Computed values

Ag4BrF2 (P4/mmm) was studied in r2SCAN+rVV10, where its spectral bandwidth of optical hyperbolicity equals 0.11 eV, its CIELAB chroma C*ab equals 18, its L* equals 40, its redness (a*) equals 1, its CIE 1976 colour parameter b* equals -18 and its lowest principal plasma energy equals 3.04 eV.